Ba$_{12}$Ga$_{3}$O$_{4}$(3 1 1) (#204) was studied in r²SCAN+rVV10, where its E$_{surf}$ equals 0.6 J m⁻². The (321) surface of Ta4CoBe (I422) (no spin) was studied in r2SCAN, where its E$_{surf}$ equals 2.9 J m⁻². The (100) surface of Zn2GeSe4 (I-42m) was studied in r2SCAN, where its E$_{surf}$ equals 0.4 J m⁻². Within r2SCAN, the (101) surface of Sr2Ni9Sb (Cmmm) is found to have an E$_{surf}$ of 1.4 J m⁻².